First-principles data

BaPtSn2 (space group Cmcm) was studied in r²SCAN, where its total magnetic moment per atom equals 0.0 μB per atom.